DFT results

With r²SCAN+rVV10, we obtain for C18H17BrO4 (space group P-1) an occupation n_4p per Br atom of 5.0 and a band center ε_4p − E$_{VBM}$ of occupied Br states of -2.86 eV.